Simulation summary

According to PBEsol, diffusion of the interstitial B along the Σ5 (210)[001] symmetric tilt grain boundary in fluorite NiSi2 (remark: not checked against measurements; some host atoms leave their sites in the lowest form) has a defect segregation energy with respect to bulk NiSi<sub>2</sub> (negative = bound) of -3.30 eV.